First-principles data

| Compound | Method | Interface separation energy [J/m2] | Minimum interfacial distance [Å] | Contact potential difference Φ(Hf₃AlN) − Φ(NbB) [eV] |
|---|---|---|---|---|
| Hf₃AlN(010) grown on NbB(001) | r2SCAN+rVV10 | 5.23 | 2.23 | 0.89 |